First-principles data

Task: estimate the HSE06 on r2SCAN geometries result for an In atom (bonded to 6 O; 2.80 Å from the defect) at interstitial H (charge -1; as a hydroxyl; nearest metals Ga at 2.3 Å, Zn at 2.6 Å, Ga at 2.6 Å, In at 2.8 Å and Zn at 2.9 Å) in amorphous multicomponent oxide with In, Ga and Zn cations in a mole ratio of 1:4:1 (remark: such values missed their lab check, which had only other elements; a learned potential made the glass; metals trap two of the electrons, and in HSE06 such forms are almost never as stable as charge +1; includes a lasting rearrangement of the glass).
Answer: quadrupole coupling C_Q of ¹¹⁵In -209 MHz

Q: What does HISS give for an H interstitial near the SiO2/GaN(1-100) interface (within amorphous SiO2, 0.9 Å off interface 2, attached to 1 O in charge state q = +1, to 1 Si in charge state q = -1) (remark: one site in one model; shallow levels aren't counted; its depth differs with its charge)?
A: The stable charge with the Fermi level at the VBM of GaN is 1 e and the stable charge with the Fermi level at the CBM of GaN is -1 e.

Q: What does r²SCAN give for an extra Ti atom in fluorosilicate glass (SiOF) with 7% F (charge +1, mean over cells' lowest sites) (remark: the glass is a bond-switching model)?
A: The Bader charge of Ti is 1.89 e and the net spin moment is 1 μB.

Task: estimate the rev-vdW-DF2//r2SCAN+rVV10 result for the reaction SiH3* → SiH2* + H* (decomposition of an adsorbed fragment; the group's H moves to a surface In atom that is two bonds from its site, and its Si atom bonds to a surface As atom that is bonded to its site) at two bonded surface atoms (In-SiH3 and As-H) on otherwise clean (110)-oriented InAs surface (surface cell area 1.57 nm²) (remark: r2SCAN+rVV10 missed its lab check on barriers).
Answer: activation barrier 1.49 eV and reverse barrier 0.55 eV